DFT results

Rb2PaTe3O12 [R-3m, rhombohedral]
functional: r²SCAN
C_abs/V of a small sphere in water (400–700 nm): 3.0 μm²/μm³
C_abs/V of a small sphere in water (700–1350 nm): 8.6 μm²/μm³

CdMnSe2 [P3m1, trigonal]
functional: r²SCAN+rVV10
average net Bader charge per Cd atom: 0.81 e
average net Bader charge per Mn atom: 1.14 e
average net Bader charge per Se atom: -0.97 e